Computed values

| Formula | Case | Functional | Remark | Energy of formation for charge state -1 [eV] |
|---|---|---|---|---|
| fluorine substituting for oxygen in amorphous indium gallium zinc oxide (In:Ga:Zn = 2:1:1) | O site originally coordinated by two Ga (1.86, 1.90 Å) and one In (2.05 Å), Fermi level at the CBM, referenced to ½F<sub>2</sub> and ½O<sub>2</sub> | DD-PBE0 | a learned potential made the glass; not checked against measurements; one site in one model; includes a lasting rearrangement of the glass | -0.88 |